When SiF2(CH3)2(a) → SiF2CH3(a) + CH3(a) on the ruthenium (0001) surface is calculated with r2SCAN+rVV10//rev-vdW-DF2 (remark: not checked against measurements), the surface reaction energy ΔE, each adsorbate in its own cell is -1.01 eV. We ran r2SCAN on r2SCAN+rVV10 geometries on Hf dopant on the Zr site at the 180° (100) domain wall in orthorhombic Pca2_1 Hf0.5Zr0.5O2 (tetragonal distortion pattern retained, polar layers in registry, alternating (001) cation planes, q = 0, defect at fractional coordinates (0.5, 0, 0.5) of the nonpolar parent, 51 Å² of wall per defect) (remark: not checked against measurements; the fixed cell favours places midway through a step) and found that its defect–domain-wall binding energy (positive = attractive) is 0.002 eV.